Computed values

Crystal  System  Theory  Remark  Isotropic hyperfine parameter a(⁶⁹Ga) [MHz]  Dipolar hyperfine coupling T(⁶⁹Ga) (A∥ = A$_{iso}$ + 2T) [MHz]
α-gallium(III) nitride  lithium–boron defect pair (Li$_{Ga}$–B$_{Ga}$), charge -1, spin 1/2, about C1 symmetry, nucleus: Ga with 4 N at 1.92 to 2.02 Å, 2.02 Å from the atom with the most spin  DD-PBE0 on HSE06 geometries  the isotropic part lacks core polarization  -84.0  -2.44